| Formula | System | Method | Remark | Forward barrier on the proposed reaction coordinate, measured from the adsorbed reactant [eV] |
|---|---|---|---|---|
| elementary step Si3H8* → SiH3SiH2SiH2* + H* on the Si termination of NbSi2(10-12) at 9.1 nm⁻² Cl precoverage | slab area 1.53 × 10⁻¹⁴ cm² per cell | optB88-vdW//rev-vdW-DF2 | the same calculation in rev-vdW-DF2 missed its lab check on clean surfaces' barriers; the surface itself rearranges; an adsorbed state may be short-lived; it may split as it lands; the layer has a lower arrangement that the search missed; the layer rearranges into a higher form than its reference, and a lower one may exist; the search may have missed a lower arrangement of the layer; may include a further rebuilding of the surface; the barrier may be far too high, as the top wasn't joined to the reactant; getting through the layer probably has a higher barrier; no saddle, as the path falls straight to the products; further bonds break past the saddle | 1.03 |
| the reaction SiHF* → SiH* + F* on Ni/Si-terminated NiSi(010) (axes b < a < c) | - | rev-vdW-DF2 | this method missed its lab check; the barrier may be far too high, as the top wasn't joined to the reactant; no saddle, as the path falls straight to the products | 0.42 |
| conversion of surface-bound SiH4 to surface-bound SiH3 and one H adatom on Mo(110) with acac preadsorbed at an areal density of 2.3 nm⁻² | 1.75 nm² cell, acac: acetylacetonate | rev-vdW-DF2 | this method missed its lab check on clean surfaces' barriers; an adsorbed state may be short-lived; it may split as it lands; the layer has a lower arrangement that the search missed; no saddle, as the path falls straight to the products | 0.05 |